Calculated properties

When a single Co adatom on two layers of pseudomorphic Rh on Ru(0001) is calculated with r2SCAN+rVV10 (remark: not checked against measurements; the program warned about an electronic state; the slab's magnetism may be an artefact; the added element's arrangement is assumed), the hopping diffusion barrier in the easiest direction is 0.174 eV.